First-principles data

[DFT (r2SCAN)] ScOsO4 (P21/c): total magnetic moment per atom = 0.00 Bohr magnetons per atom
[hybrid DFT (HSE06)] CaMnBeP2 (P-3m1): calculated band gap = 1.39 eV
[DFT (r2SCAN)] ordered Ta0.5Nb0.5N (P-6m2): V/N = 10.8 A^3/atom
[DFT (r2SCAN)] MgVO2 (I41/amd): ρ_calc = 4.63 g cm⁻³, signed distance to the hull of all other phases (positive above) = 32 meV per atom, cohesive energy per atom = 5.60 eV per atom
[DFT (r2SCAN)] NbWO4 (0 1 0) surface (P21): surface energy σ = 1.51 J m⁻²
[DFT (r2SCAN)] YScF6 (R-3m): V/N = 12.0 A^3/atom
[DFT (r2SCAN)] NiInC (Pm): ρ_calc = 6.76 g cm⁻³, signed distance to the hull of all other phases (positive above) = 82 meV per atom, cohesive energy per atom = 4.95 eV per atom, DOS at EF = 0.37 per eV per atom
[r2SCAN+rVV10] YBiIrO5 (Pnma): formation energy = -1.86 eV per atom
[r2SCAN+U] NiFe2SiO6 (P-1): max. atomic moment = 3.91 Bohr magnetons, energy change from FM to the most stable non-FM ordering = -131 meV per magnetic atom
[DFT (r2SCAN)] MgAl2SiO6 (Cmcm): formation energy = -3.18 eV per atom
[DFT (r2SCAN)] Cr5Si3 (F222): ρ_calc = 5.44 g cm⁻³, signed distance to the hull of all other phases (positive above) = 98 meV per atom, cohesive energy per atom = 4.05 eV per atom, DOS at EF = 0.43 per eV per atom [experiment: Cr5Si3 (tetragonal, I4/mcm): density 5.84 g/cm³]
[r2SCAN+D4] Zr2SBr2 (R-3m): V/N = 22.2 A^3/atom
[r2SCAN+rVV10] WFeBi2 (P-3m1): total magnetic moment per atom = 0.00 Bohr magnetons per atom
[DFT (r2SCAN)] CuBSeS (I212121): ρ_calc = 5.00 g cm⁻³, signed distance to the hull of all other phases (positive above) = 37 meV per atom, cohesive energy per atom = 4.20 eV per atom
[r2SCAN+rVV10] Ca38Mn7Bi15N15 (C2/m): bulk modulus = 65 GPa
[DFT (r2SCAN)] MnFeHfN3 (C2/m): total magnetic moment per atom = 0.00 Bohr magnetons per atom